First-principles data

Calculations on BeZn2TeSe2 in Cm with GGA-PBEsol yield an E_form of -0.6 eV atom⁻¹.
Calculations on SnTe5 in P2/m with HSE (remark: doubtful: it includes the strain energy of another functional's geometry) yield an E_form of 0.0 eV atom⁻¹.
Calculations on Nb2Mo3 in R-3m with MACE-MPA-0 (machine-learned potential) yield an E_form of -0.1 eV atom⁻¹.
Calculations on SnGaF5 in C2/c with PBEsol+D3 (remark: doubtful: it includes the strain energy of another functional's geometry) yield an E_form of -2.5 eV atom⁻¹.
With HSE, we obtain for NbRu6Al5 in Immm (remark: doubtful: it includes the strain energy of another functional's geometry) an E_form of -0.9 eV atom⁻¹.
Calculations on CaPb3Ge2O8 in C2 with HSE yield an E_form of -1.7 eV atom⁻¹.
Calculations on EuPtGe in P213 with GGA-PBEsol yield an E_form of -0.9 eV atom⁻¹.
With GGA-PBEsol, we obtain for ScInS2 in R-3m an E_form of -1.3 eV atom⁻¹.
With GGA-PBEsol, we obtain for AgGaSeS in Pc an E_form of -0.5 eV atom⁻¹.
Calculations on Sc4ZrRh5 in P4/mmm with vdW-DF (remark: doubtful: it includes the strain energy of another functional's geometry) yield an E_form of -1.0 eV atom⁻¹.
Calculations on Cs2ThBr6 in Fm-3m with PET-OMat-S (machine-learned potential) yield an E_form of -2.0 eV atom⁻¹.
Calculations on Y2TaNbO8 in P2 with GGA-PBEsol yield an E_form of -3.3 eV atom⁻¹.